SnMnTl2Te4 [I-42m] (-1% biaxial strain in the (001) plane) was studied in GGA-PBEsol, where its largest spin moment on one atom equals 3.973 μB, its energy relative to the unstrained cell equals 1.037 meV/atom and its mean in-plane stress, positive in tension equals -0.470 GPa.
Within HSE, CmS2 [P21/m] (+0.8% uniaxial strain along [001]) is found to have a largest spin moment on one atom of 6.771 μB.
CrRb2Cl2Br2 [I4/mmm] (spins alternating (001) planes) was studied in HSE, where its largest spin moment on one atom equals 3.709 μB.
SnNiNa2O4 [P2/m] (spins parallel) was studied in r²SCAN, where its largest spin moment on one atom equals 1.649 μB.
Within B3PW91, CuS2O7 [P-1] (at 3 GPa) is found to have a largest spin moment on one atom of 0.795 μB.
ZnCoSr2O2S2 [P3m1] was studied in PBEsol+SOC, where its largest spin moment on one atom equals 2.342 μB and its largest orbital moment on one atom, in size equals 0.155 μB.
ReRb2Cl6 [Fm-3m] was studied in SCAN, where its largest spin moment on one atom equals 2.255 μB.
CoCsS2 [Immm] (-2.25% biaxial strain in the (100) plane) was studied in HSE (remark: doubtful: the run may have ended in a false, metastable or unconverged electronic or spin state), where its largest spin moment on one atom equals 1.289 μB.
Within r2SCAN+rVV10, CoBaC2O6 [R-3m] (spins alternating (10-10) planes) is found to have a largest spin moment on one atom of 2.656 μB.
molysite (iron(III) chloride) [R-3] was studied in DFT-LDA (remark: not the ground state; doubtful: the smearing may have much effect on the result), where its largest spin moment on one atom equals 3.714 μB. Measurements on it find an ordered moment of 4.3 μB (for Fe, 4.2 K).
CoSr2B2O6 [C2/m] (+3% biaxial strain in the (001) plane, other dimensions held) was studied in BEEF-vdW, where its largest spin moment on one atom equals 2.606 μB.
InMoMg2O6 [R3] (+2% biaxial strain in the (0001) plane, other dimensions held) was studied in SCAN, where its largest spin moment on one atom equals 0.859 μB.